Computed values

alpha-GaN, Al–Mn defect pair (Al_Ga–Mn_Ga), charge +1, spin 3/2, about C1 symmetry, nucleus: Ga with 4 N at 1.93 to 1.95 Å, 3.24 Å from the atom with the most spin by PBEsol on HSE06 geometries (remark: the isotropic part lacks core polarization) → ⁶⁹Ga isotropic hyperfine coupling 29.1 MHz, Ga-69 dipolar hyperfine constant A_dip (A∥ = A_iso + 2A_dip) 2.17 MHz
β-Ga2O3 in C2/m, No. 12, Hf–Li defect pair (Hf_Ga–Li_Ga), charge 0, spin 1/2, on the Ga site with 6 O at a mean 2.00 Å and the Ga site with 6 O at a mean 2.00 Å, about C1 symmetry, nucleus: Ga with 4 O at 1.80 to 1.88 Å, 3.3 Å from the atom with the most spin by PBEsol on HSE06 geometries (remark: the isotropic part lacks core polarization) → ⁶⁹Ga isotropic hyperfine coupling -22.8 MHz, Ga-69 dipolar hyperfine constant A_dip (A∥ = A_iso + 2A_dip) 0.66 MHz